Simulation summary

compound; symmetry; case; functional; result
CuGa3P2S2; Pmn2_1, no. 31; temperature: 300; Boltzmann equation in PET-MAD, on a structure that the potential relaxed and DFT didn't; "directionally averaged lattice contribution to the thermal conductivity at 300 K (MLFF + BTE) 9.48 W m⁻¹ K⁻¹; MLIP-BTE lattice thermal conductivity κ_L in the best-conducting direction at 300 K 9.92 W m⁻¹ K⁻¹; smallest eigenvalue of κ_lat (ML potential, phonon BTE, T = 300 K) 8.84 W m⁻¹ K⁻¹; κ_L anisotropy (max/min) at 300 K from the phonon BTE with an ML potential 1.12; orientation-averaged phonon thermal conductivity at 300 K excluding phonon-isotope scattering (BTE with MLIP force constants) 9.54 W m⁻¹ K⁻¹; average phonon linewidth-to-frequency ratio at 300 K from the Boltzmann transport equation with a machine-learned interatomic potential 2.1 %"
NaReN2; R3m, no. 160; temperature: 300; Boltzmann equation in PET-MAD (on a structure that the potential relaxed and DFT didn't); "directionally averaged lattice contribution to the thermal conductivity at 300 K (MLFF + BTE) 61.60 W m⁻¹ K⁻¹; MLIP-BTE lattice thermal conductivity κ_L in the best-conducting direction at 300 K 85.70 W m⁻¹ K⁻¹; smallest eigenvalue of κ_lat (ML potential, phonon BTE, T = 300 K) 13.2 W m⁻¹ K⁻¹; κ_L anisotropy (max/min) at 300 K from the phonon BTE with an ML potential 6.48; orientation-averaged phonon thermal conductivity at 300 K excluding phonon-isotope scattering (BTE with MLIP force constants) 62.80 W m⁻¹ K⁻¹; average phonon linewidth-to-frequency ratio at 300 K from the Boltzmann transport equation with a machine-learned interatomic potential 0.5 %"
CsPdTe2; Cmce, no. 64; temperature: 300; Boltzmann equation in PET-MAD, on a structure that the potential relaxed and DFT didn't; "directionally averaged lattice contribution to the thermal conductivity at 300 K (MLFF + BTE) 0.23 W m⁻¹ K⁻¹; MLIP-BTE lattice thermal conductivity κ_L in the best-conducting direction at 300 K 0.28 W m⁻¹ K⁻¹; smallest eigenvalue of κ_lat (ML potential, phonon BTE, T = 300 K) 0.17 W m⁻¹ K⁻¹; κ_L anisotropy (max/min) at 300 K from the phonon BTE with an ML potential 1.62; orientation-averaged phonon thermal conductivity at 300 K excluding phonon-isotope scattering (BTE with MLIP force constants) 0.23 W m⁻¹ K⁻¹; average phonon linewidth-to-frequency ratio at 300 K from the Boltzmann transport equation with a machine-learned interatomic potential 6.2 %"
MgAl2S4; P-3m1, no. 164; temperature: 300; Boltzmann equation in PET-MAD, on a structure that the potential relaxed and DFT didn't; "directionally averaged lattice contribution to the thermal conductivity at 300 K (MLFF + BTE) 16.79 W m⁻¹ K⁻¹; orientation-averaged phonon thermal conductivity at 300 K excluding phonon-isotope scattering (BTE with MLIP force constants) 17.00 W m⁻¹ K⁻¹; average phonon linewidth-to-frequency ratio at 300 K from the Boltzmann transport equation with a machine-learned interatomic potential 1.0 %; proportion of lattice thermal conductivity due to interband phonon tunnelling at 300 K (Boltzmann transport, machine-learned interatomic potential) 1 %; relative contribution of four-phonon processes to the scattering of heat-carrying modes at 300 K, from the Boltzmann transport equation with a machine-learned potential 5 %; phonon mean-free-path at a normalised accumulated thermal conductivity of 0.5 at 300 K (Peierls–Boltzmann equation, ML interatomic potential) 55.3 nm"
rhombohedral GaF3; -; temperature: 300; Boltzmann equation in PET-OMAD (on a structure that the potential relaxed and DFT didn't); "directionally averaged lattice contribution to the thermal conductivity at 300 K (MLFF + BTE) 8.70 W m⁻¹ K⁻¹; MLIP-BTE lattice thermal conductivity κ_L in the best-conducting direction at 300 K 11.20 W m⁻¹ K⁻¹; smallest eigenvalue of κ_lat (ML potential, phonon BTE, T = 300 K) 7.40 W m⁻¹ K⁻¹; κ_L anisotropy (max/min) at 300 K from the phonon BTE with an ML potential 1.51; orientation-averaged phonon thermal conductivity at 300 K excluding phonon-isotope scattering (BTE with MLIP force constants) 8.70 W m⁻¹ K⁻¹; average phonon linewidth-to-frequency ratio at 300 K from the Boltzmann transport equation with a machine-learned interatomic potential 2.4 %"
KZnAlN2; P3m1; temperature: 300; Boltzmann equation in PET-MAD, on a structure that the potential relaxed and DFT didn't; "directionally averaged lattice contribution to the thermal conductivity at 300 K (MLFF + BTE) 13.77 W m⁻¹ K⁻¹; MLIP-BTE lattice thermal conductivity κ_L in the best-conducting direction at 300 K 18.29 W m⁻¹ K⁻¹; smallest eigenvalue of κ_lat (ML potential, phonon BTE, T = 300 K) 4.72 W m⁻¹ K⁻¹; κ_L anisotropy (max/min) at 300 K from the phonon BTE with an ML potential 3.88; orientation-averaged phonon thermal conductivity at 300 K excluding phonon-isotope scattering (BTE with MLIP force constants) 14.10 W m⁻¹ K⁻¹; average phonon linewidth-to-frequency ratio at 300 K from the Boltzmann transport equation with a machine-learned interatomic potential 1.0 %"
Hg2Pt3O8; P63/mmc; temperature: 300; Boltzmann equation in PET-MAD, on a structure that the potential relaxed and DFT didn't; "directionally averaged lattice contribution to the thermal conductivity at 300 K (MLFF + BTE) 4.20 W m⁻¹ K⁻¹; MLIP-BTE lattice thermal conductivity κ_L in the best-conducting direction at 300 K 5.50 W m⁻¹ K⁻¹; smallest eigenvalue of κ_lat (ML potential, phonon BTE, T = 300 K) 1.61 W m⁻¹ K⁻¹; κ_L anisotropy (max/min) at 300 K from the phonon BTE with an ML potential 3.42; orientation-averaged phonon thermal conductivity at 300 K excluding phonon-isotope scattering (BTE with MLIP force constants) 4.26 W m⁻¹ K⁻¹; average phonon linewidth-to-frequency ratio at 300 K from the Boltzmann transport equation with a machine-learned interatomic potential 2.1 %"
KSbTeO6; P312; temperature: 300; Boltzmann equation in PET-MAD, on a structure that the potential relaxed and DFT didn't; "directionally averaged lattice contribution to the thermal conductivity at 300 K (MLFF + BTE) 8.27 W m⁻¹ K⁻¹; MLIP-BTE lattice thermal conductivity κ_L in the best-conducting direction at 300 K 11.82 W m⁻¹ K⁻¹; smallest eigenvalue of κ_lat (ML potential, phonon BTE, T = 300 K) 1.17 W m⁻¹ K⁻¹; κ_L anisotropy (max/min) at 300 K from the phonon BTE with an ML potential 10.09; orientation-averaged phonon thermal conductivity at 300 K excluding phonon-isotope scattering (BTE with MLIP force constants) 8.38 W m⁻¹ K⁻¹; average phonon linewidth-to-frequency ratio at 300 K from the Boltzmann transport equation with a machine-learned interatomic potential 1.3 %"
La2NBrCl2; Ima2, no. 46; temperature: 300; Boltzmann equation in PET-MAD, on a structure that the potential relaxed and DFT didn't; "directionally averaged lattice contribution to the thermal conductivity at 300 K (MLFF + BTE) 1.15 W m⁻¹ K⁻¹; MLIP-BTE lattice thermal conductivity κ_L in the best-conducting direction at 300 K 2.17 W m⁻¹ K⁻¹; smallest eigenvalue of κ_lat (ML potential, phonon BTE, T = 300 K) 0.57 W m⁻¹ K⁻¹; κ_L anisotropy (max/min) at 300 K from the phonon BTE with an ML potential 3.85; orientation-averaged phonon thermal conductivity at 300 K excluding phonon-isotope scattering (BTE with MLIP force constants) 1.16 W m⁻¹ K⁻¹; average phonon linewidth-to-frequency ratio at 300 K from the Boltzmann transport equation with a machine-learned interatomic potential 4.2 %"
perovskite LaWN3; -; temperature: 300, grain: 50; Boltzmann equation in PET-MAD, on a structure that the potential relaxed and DFT didn't; "directionally averaged lattice contribution to the thermal conductivity at 300 K (MLFF + BTE) 9.25 W m⁻¹ K⁻¹; MLIP-BTE lattice thermal conductivity κ_L in the best-conducting direction at 300 K 9.71 W m⁻¹ K⁻¹; smallest eigenvalue of κ_lat (ML potential, phonon BTE, T = 300 K) 8.33 W m⁻¹ K⁻¹; κ_L anisotropy (max/min) at 300 K from the phonon BTE with an ML potential 1.17; orientation-averaged phonon thermal conductivity at 300 K excluding phonon-isotope scattering (BTE with MLIP force constants) 9.27 W m⁻¹ K⁻¹; average phonon linewidth-to-frequency ratio at 300 K from the Boltzmann transport equation with a machine-learned interatomic potential 1.8 %"
Ba3In2P4; C2/c; temperature: 300; Boltzmann equation in PET-MAD, on a structure that the potential relaxed and DFT didn't; "directionally averaged lattice contribution to the thermal conductivity at 300 K (MLFF + BTE) 1.43 W m⁻¹ K⁻¹; MLIP-BTE lattice thermal conductivity κ_L in the best-conducting direction at 300 K 1.52 W m⁻¹ K⁻¹; smallest eigenvalue of κ_lat (ML potential, phonon BTE, T = 300 K) 1.27 W m⁻¹ K⁻¹; κ_L anisotropy (max/min) at 300 K from the phonon BTE with an ML potential 1.20; orientation-averaged phonon thermal conductivity at 300 K excluding phonon-isotope scattering (BTE with MLIP force constants) 1.43 W m⁻¹ K⁻¹; average phonon linewidth-to-frequency ratio at 300 K from the Boltzmann transport equation with a machine-learned interatomic potential 2.0 %"
BaCo2O4; P2_1/m, no. 11; temperature: 300; Boltzmann equation in PET-OMat, on a structure that the potential relaxed and DFT didn't; "directionally averaged lattice contribution to the thermal conductivity at 300 K (MLFF + BTE) 14.98 W m⁻¹ K⁻¹; MLIP-BTE lattice thermal conductivity κ_L in the best-conducting direction at 300 K 20.37 W m⁻¹ K⁻¹; smallest eigenvalue of κ_lat (ML potential, phonon BTE, T = 300 K) 5.30 W m⁻¹ K⁻¹; κ_L anisotropy (max/min) at 300 K from the phonon BTE with an ML potential 3.84; orientation-averaged phonon thermal conductivity at 300 K excluding phonon-isotope scattering (BTE with MLIP force constants) 15.01 W m⁻¹ K⁻¹; average phonon linewidth-to-frequency ratio at 300 K from the Boltzmann transport equation with a machine-learned interatomic potential 1.0 %"
Tl3CuO2; C2/c, no. 15; temperature: 300; Boltzmann equation in PET-MAD, on a structure that the potential relaxed and DFT didn't; "directionally averaged lattice contribution to the thermal conductivity at 300 K (MLFF + BTE) 0.49 W m⁻¹ K⁻¹; MLIP-BTE lattice thermal conductivity κ_L in the best-conducting direction at 300 K 0.66 W m⁻¹ K⁻¹; smallest eigenvalue of κ_lat (ML potential, phonon BTE, T = 300 K) 0.36 W m⁻¹ K⁻¹; κ_L anisotropy (max/min) at 300 K from the phonon BTE with an ML potential 1.83; orientation-averaged phonon thermal conductivity at 300 K excluding phonon-isotope scattering (BTE with MLIP force constants) 0.49 W m⁻¹ K⁻¹; average phonon linewidth-to-frequency ratio at 300 K from the Boltzmann transport equation with a machine-learned interatomic potential 8.0 %"
K4CdSb2; R-3m, no. 166; temperature: 300; Boltzmann equation in PET-MAD, on a structure that the potential relaxed and DFT didn't; "directionally averaged lattice contribution to the thermal conductivity at 300 K (MLFF + BTE) 0.96 W m⁻¹ K⁻¹; MLIP-BTE lattice thermal conductivity κ_L in the best-conducting direction at 300 K 1.00 W m⁻¹ K⁻¹; smallest eigenvalue of κ_lat (ML potential, phonon BTE, T = 300 K) 0.87 W m⁻¹ K⁻¹; κ_L anisotropy (max/min) at 300 K from the phonon BTE with an ML potential 1.16; orientation-averaged phonon thermal conductivity at 300 K excluding phonon-isotope scattering (BTE with MLIP force constants) 0.96 W m⁻¹ K⁻¹; average phonon linewidth-to-frequency ratio at 300 K from the Boltzmann transport equation with a machine-learned interatomic potential 4.1 %"
Ba2TiO4; P2_1/c, no. 14; temperature: 300; Boltzmann equation in PET-MAD, on a structure that the potential relaxed and DFT didn't; "directionally averaged lattice contribution to the thermal conductivity at 300 K (MLFF + BTE) 1.20 W m⁻¹ K⁻¹; MLIP-BTE lattice thermal conductivity κ_L in the best-conducting direction at 300 K 1.43 W m⁻¹ K⁻¹; smallest eigenvalue of κ_lat (ML potential, phonon BTE, T = 300 K) 1.05 W m⁻¹ K⁻¹; κ_L anisotropy (max/min) at 300 K from the phonon BTE with an ML potential 1.36; orientation-averaged phonon thermal conductivity at 300 K excluding phonon-isotope scattering (BTE with MLIP force constants) 1.20 W m⁻¹ K⁻¹; average phonon linewidth-to-frequency ratio at 300 K from the Boltzmann transport equation with a machine-learned interatomic potential 4.8 %"
RbNaAgSb; P2_1/m, no. 11; temperature: 300; Boltzmann equation in PET-MAD, on a structure that the potential relaxed and DFT didn't; "directionally averaged lattice contribution to the thermal conductivity at 300 K (MLFF + BTE) 0.65 W m⁻¹ K⁻¹; MLIP-BTE lattice thermal conductivity κ_L in the best-conducting direction at 300 K 0.73 W m⁻¹ K⁻¹; smallest eigenvalue of κ_lat (ML potential, phonon BTE, T = 300 K) 0.54 W m⁻¹ K⁻¹; κ_L anisotropy (max/min) at 300 K from the phonon BTE with an ML potential 1.33; orientation-averaged phonon thermal conductivity at 300 K excluding phonon-isotope scattering (BTE with MLIP force constants) 0.65 W m⁻¹ K⁻¹; average phonon linewidth-to-frequency ratio at 300 K from the Boltzmann transport equation with a machine-learned interatomic potential 5.3 %"
wolframite-type MgWO4; P2/c, no. 13; temperature: 300; Boltzmann equation in PET-MAD, on a structure that the potential relaxed and DFT didn't; "directionally averaged lattice contribution to the thermal conductivity at 300 K (MLFF + BTE) 6.80 W m⁻¹ K⁻¹; MLIP-BTE lattice thermal conductivity κ_L in the best-conducting direction at 300 K 9.57 W m⁻¹ K⁻¹; smallest eigenvalue of κ_lat (ML potential, phonon BTE, T = 300 K) 4.55 W m⁻¹ K⁻¹; κ_L anisotropy (max/min) at 300 K from the phonon BTE with an ML potential 2.11; orientation-averaged phonon thermal conductivity at 300 K excluding phonon-isotope scattering (BTE with MLIP force constants) 6.86 W m⁻¹ K⁻¹; average phonon linewidth-to-frequency ratio at 300 K from the Boltzmann transport equation with a machine-learned interatomic potential 1.9 %"
CaLaNSe; R3m; temperature: 300; Boltzmann equation in PET-MAD, on a structure that the potential relaxed and DFT didn't; "directionally averaged lattice contribution to the thermal conductivity at 300 K (MLFF + BTE) 4.36 W m⁻¹ K⁻¹; MLIP-BTE lattice thermal conductivity κ_L in the best-conducting direction at 300 K 4.74 W m⁻¹ K⁻¹; smallest eigenvalue of κ_lat (ML potential, phonon BTE, T = 300 K) 4.17 W m⁻¹ K⁻¹; κ_L anisotropy (max/min) at 300 K from the phonon BTE with an ML potential 1.14; orientation-averaged phonon thermal conductivity at 300 K excluding phonon-isotope scattering (BTE with MLIP force constants) 4.40 W m⁻¹ K⁻¹; average phonon linewidth-to-frequency ratio at 300 K from the Boltzmann transport equation with a machine-learned interatomic potential 2.5 %"
Rb3BiO4; R3c, no. 161; temperature: 300; Boltzmann equation in PET-MAD, on a structure that the potential relaxed and DFT didn't; "directionally averaged lattice contribution to the thermal conductivity at 300 K (MLFF + BTE) 0.85 W m⁻¹ K⁻¹; MLIP-BTE lattice thermal conductivity κ_L in the best-conducting direction at 300 K 0.86 W m⁻¹ K⁻¹; smallest eigenvalue of κ_lat (ML potential, phonon BTE, T = 300 K) 0.84 W m⁻¹ K⁻¹; κ_L anisotropy (max/min) at 300 K from the phonon BTE with an ML potential 1.03; orientation-averaged phonon thermal conductivity at 300 K excluding phonon-isotope scattering (BTE with MLIP force constants) 0.86 W m⁻¹ K⁻¹; average phonon linewidth-to-frequency ratio at 300 K from the Boltzmann transport equation with a machine-learned interatomic potential 7.7 %"
Cu2BeTiS4; P-42m, no. 111; temperature: 300; Boltzmann equation in PET-MAD, on a structure that the potential relaxed and DFT didn't; "directionally averaged lattice contribution to the thermal conductivity at 300 K (MLFF + BTE) 3.86 W m⁻¹ K⁻¹; MLIP-BTE lattice thermal conductivity κ_L in the best-conducting direction at 300 K 4.06 W m⁻¹ K⁻¹; smallest eigenvalue of κ_lat (ML potential, phonon BTE, T = 300 K) 3.76 W m⁻¹ K⁻¹; κ_L anisotropy (max/min) at 300 K from the phonon BTE with an ML potential 1.08; orientation-averaged phonon thermal conductivity at 300 K excluding phonon-isotope scattering (BTE with MLIP force constants) 3.89 W m⁻¹ K⁻¹; average phonon linewidth-to-frequency ratio at 300 K from the Boltzmann transport equation with a machine-learned interatomic potential 3.1 %"
Bi2MgS3Cl2; C2/m, no. 12; temperature: 300; Boltzmann equation in PET-MAD, on a structure that the potential relaxed and DFT didn't; "directionally averaged lattice contribution to the thermal conductivity at 300 K (MLFF + BTE) 1.50 W m⁻¹ K⁻¹; MLIP-BTE lattice thermal conductivity κ_L in the best-conducting direction at 300 K 2.49 W m⁻¹ K⁻¹; smallest eigenvalue of κ_lat (ML potential, phonon BTE, T = 300 K) 0.74 W m⁻¹ K⁻¹; κ_L anisotropy (max/min) at 300 K from the phonon BTE with an ML potential 3.37; orientation-averaged phonon thermal conductivity at 300 K excluding phonon-isotope scattering (BTE with MLIP force constants) 1.51 W m⁻¹ K⁻¹; average phonon linewidth-to-frequency ratio at 300 K from the Boltzmann transport equation with a machine-learned interatomic potential 6.7 %"
TaVOs2Sb2; R3m; temperature: 300; Boltzmann equation in PET-OMat, on a structure that the potential relaxed and DFT didn't; "directionally averaged lattice contribution to the thermal conductivity at 300 K (MLFF + BTE) 7.42 W m⁻¹ K⁻¹; orientation-averaged phonon thermal conductivity at 300 K excluding phonon-isotope scattering (BTE with MLIP force constants) 7.45 W m⁻¹ K⁻¹; average phonon linewidth-to-frequency ratio at 300 K from the Boltzmann transport equation with a machine-learned interatomic potential 0.8 %; proportion of lattice thermal conductivity due to interband phonon tunnelling at 300 K (Boltzmann transport, machine-learned interatomic potential) 2 %; relative contribution of four-phonon processes to the scattering of heat-carrying modes at 300 K, from the Boltzmann transport equation with a machine-learned potential 8 %; phonon mean-free-path at a normalised accumulated thermal conductivity of 0.5 at 300 K (Peierls–Boltzmann equation, ML interatomic potential) 46.9 nm"
2H-BaNiO3; P6_3/mmc, no. 194; temperature: 300; Boltzmann equation in PET-MAD, on a structure that the potential relaxed and DFT didn't; "directionally averaged lattice contribution to the thermal conductivity at 300 K (MLFF + BTE) 17.01 W m⁻¹ K⁻¹; MLIP-BTE lattice thermal conductivity κ_L in the best-conducting direction at 300 K 45.23 W m⁻¹ K⁻¹; smallest eigenvalue of κ_lat (ML potential, phonon BTE, T = 300 K) 2.90 W m⁻¹ K⁻¹; κ_L anisotropy (max/min) at 300 K from the phonon BTE with an ML potential 15.57; orientation-averaged phonon thermal conductivity at 300 K excluding phonon-isotope scattering (BTE with MLIP force constants) 18.09 W m⁻¹ K⁻¹; average phonon linewidth-to-frequency ratio at 300 K from the Boltzmann transport equation with a machine-learned interatomic potential 1.5 %"
LuTaO4; C2/m, no. 12; temperature: 300; Boltzmann equation in PET-MAD, on a structure that the potential relaxed and DFT didn't; "directionally averaged lattice contribution to the thermal conductivity at 300 K (MLFF + BTE) 5.99 W m⁻¹ K⁻¹; MLIP-BTE lattice thermal conductivity κ_L in the best-conducting direction at 300 K 9.58 W m⁻¹ K⁻¹; smallest eigenvalue of κ_lat (ML potential, phonon BTE, T = 300 K) 3.88 W m⁻¹ K⁻¹; κ_L anisotropy (max/min) at 300 K from the phonon BTE with an ML potential 2.47; orientation-averaged phonon thermal conductivity at 300 K excluding phonon-isotope scattering (BTE with MLIP force constants) 5.99 W m⁻¹ K⁻¹; average phonon linewidth-to-frequency ratio at 300 K from the Boltzmann transport equation with a machine-learned interatomic potential 2.5 %"